Calculated properties

formula & symmetry & system & theory & remark & result \\
\hline
SnSr$_2$O$_4$ & P4$_2$/ncm, no. 138 & - & BEEF-vdW & - & median energy of optical excitations 8.145 eV \\
Cu$_4$Ag$_2$Ni & R3m, no. 160 & - & DFT (PBEsol) & - & average volume per atom 12.9 Å^3/atom \\
Ni$_3$CoFe$_4$ & P4mm, no. 99 & ε$_{biax}$ = +1% in the (100) plane & MEAM (force field) & - & average volume per atom 11.6 Å^3/atom \\
VMo$_3$S$_8$ & P-6m2, no. 187 & ε$_{biax}$ = +1.5% in the (0001) plane & rev-vdW-DF2 & - & cell length a 3.214 angstrom; cell length c 24.24 angstrom; mass per unit volume 4.560 g/cm³; average nearest-neighbor distance 2.406 angstrom; min. S–1NN distance 2.366 angstrom; maximum first-shell bond length around sulfur 2.420 angstrom \\
TiLi$_2$Ag$_2$S$_4$ & I-42m, no. 121 & uniaxial [001] strain of +2%, laterally clamped & DFT (PBEsol) & - & median energy of optical excitations 4.073 eV; E$_{strain}$ 1.307 meV/atom; uniaxial tensile stress (negative in compression) 1.186 GPa \\
C10H10Cl6IN2P & C2/m & - & r2SCAN+D4 & - & electron effective mass m* 1.22 m0 \\
CoIrMnGe & F-43m, no. 216 & - & TPSS & - & mean density of states in a window of roughly ±0.2 eV centred on E$_F$ 0.267 states/eV per atom; ⟨v$_F$⟩ 5.780 10⁵ m/s; spin polarisation near the Fermi level 97.95 %; highest spin moment of any atom 3.284 μ_B \\
Ni$_7$CoSi$_2$Ge$_2$ & Pm, no. 6 & at 5 GPa & DFT (PBEsol) & - & average volume per atom 10.8 Å^3/atom \\
Mg$_2$SeTe & Pmn2$_1$, no. 31 & Pm ordered phase, 50% dissimilar pairs & hybrid DFT (HSE06) & doubtful: a label or description may not fit the structure that was computed & total energy with respect to the P3m1-ordered phase -6.349 meV/atom \\
Al$_4$Ca$_2$SrO$_9$ & R32, no. 155 & - & MACE-MPA-0+D3(BJ) (machine-learned potential) & - & lowest zone-center optical phonon frequency (negative if imaginary) -123.0 cm-1 \\
AgAuBr$_5$ & C2/m, no. 12 & ε$_{biax}$ = -1.6% in the (100) plane & r2SCAN+D3(BJ) & - & maximum first-shell bond length around gold 2.450 angstrom; strain component in the direction normal to (100) 1.293 % \\
B7N3As2Sb2 & R3m & - & DFT (r2SCAN) & - & ΔE$_f$ 0.42 eV per atom \\
Mg2Hg2Zn3CuS8 & Pm & on the lattice of Mg2Hg2Zn3CdS8 & LAK & - & calculated band gap 0.00 eV \\
wurtzite-derived Mg$_2$PN$_3$ & - & [001] axis strained uniaxially by -0.75% & N12 & - & median energy of optical excitations 9.250 eV; E$_{strain}$ 0.349 meV/atom; uniaxial tensile stress (negative in compression) -1.268 GPa \\
Ni$_3$Nb & R-3m, no. 166 & - & TM & - & calculated band gap 0.00 eV \\
W$_2$ZrTa$_3$C$_3$ & P3m1, no. 156 & - & DFT (PBEsol) & - & lowest zone-center optical phonon frequency (negative if imaginary) 35.36 cm-1 \\
SnSi$_8$C & R3m, no. 160 & [11-20] axis strained uniaxially by -1.6% & DFT (r2SCAN) & - & mean density of states in a window of roughly ±0.2 eV centred on E$_F$ 0.107 states/eV per atom; E$_{strain}$ 1.772 meV/atom; uniaxial tensile stress (negative in compression) -1.998 GPa \\
VTi4S6Se4 & P3m1 & on the lattice of VSn4S6Se4 & hybrid DFT (HSE06) & - & calculated band gap 0.00 eV \\
GaIn$_5$P$_2$As$_4$ & P4mm, no. 99 & - & DFT (r2SCAN) & - & cell length a 3.951 angstrom; cell length c 16.68 angstrom; mass per unit volume 6.409 g/cm³; average nearest-neighbor distance 2.703 angstrom; min. P–1NN distance 2.671 angstrom; maximum first-shell bond length around phosphorus 2.794 angstrom \\
Sn$_2$Pb$_3$Se$_5$ & I4/mmm, no. 139 & - & vdW-DF & doubtful: the gap is so narrow that the bands may be crossed or inverted & calculated minimum direct band gap 0.119 eV \\
SrHOCl & P6$_3$mc, no. 186 & (11-20) plane strained biaxially by +2.25%, remaining dimensions unchanged & DFT (PBEsol) & - & E$_{strain}$ 4.183 meV/atom; average in-plane normal stress (+ tensile, − compressive) 1.783 GPa \\
PbBeNa$_2$P$_2$ & P3m1, no. 156 & ε$_{biax}$ = -1% in the (0001) plane & DFT (LDA) & - & E$_{strain}$ 1.877 meV/atom; average in-plane normal stress (+ tensile, − compressive) -1.464 GPa \\
Ga$_3$Ti & Pm-3m, no. 221 & - & DFT (PBEsol) & - & ΔE$_f$ -0.37 eV per atom \\
CuZr & Pm-3m & - & MEAM (force field) & without LO-TO splitting & highest optical phonon frequency at Γ 183 cm-1 \\